Calculated properties

When Fe5Na3O9 (space group #1) is calculated with r2SCAN+U, the formation energy per atom is -1.69 eV atom⁻¹.

When BaCl5Gd (space group #15) is calculated with r2SCAN+rVV10, the formation energy per atom is -2.85 eV atom⁻¹.

We ran r2SCAN+D4 on 2H-WS2 (space group P63/mmc) and found that its formation energy per atom is -0.92 eV atom⁻¹. When it is measured, the formation enthalpy is -259.4 kJ/mol (hexagonal, 298 K).

When PtSnTb (space group #189) is calculated with PBE, the formation energy per atom is -1.08 eV atom⁻¹.

When CsIn2Li2Sn2 (space group #166) is calculated with r²SCAN, the formation energy per atom is -0.37 eV atom⁻¹.

We ran r²SCAN on As4BaKMn4 (space group #123) and found that its formation energy per atom is -0.80 eV atom⁻¹.

When LiMnPO4·3H2O (space group #143) is calculated with r2SCAN+U+rVV10, the formation energy per atom is -1.67 eV atom⁻¹.

When Ac3Ge4Pt4 (space group #12) is calculated with r²SCAN, the formation energy per atom is -1.07 eV atom⁻¹.

When FKO2Ti perovskite (space group #123) is calculated with r²SCAN, the formation energy per atom is -3.08 eV atom⁻¹.

When O7SSi2 (space group #20) is calculated with HSE06, the formation energy per atom is -2.21 eV atom⁻¹.

We ran r2SCAN+U on VReCl6 (space group P-31m) and found that its formation energy per atom is -1.09 eV atom⁻¹.

When CoV2O6 (cobalt(II) metavanadate) (space group #15) is calculated with r2SCAN+U, the formation energy per atom is -2.05 eV atom⁻¹.